Simulation summary

r²SCAN predicts that an O atom (bonded to 3 In and 2 Zn; to 3 In and 1 Zn without the defect; 3.98 Å from the defect) at an O vacancy (charge +2; the missing O was bonded to 2 In and 1 Zn; nearest metals In at 2.0 Å, In at 2.1 Å, Zn at 2.3 Å, Ga at 3.1 Å and Zn at 3.2 Å) in low-density non-crystalline InGaZnO4 (mass density 5.24 g/cm³) (remark: such values missed their lab check; a learned potential made the glass; includes a lasting rearrangement of the glass) has a quadrupole coupling C_Q of ¹⁷O of -0.60 MHz and a field-gradient asymmetry η of 0.48.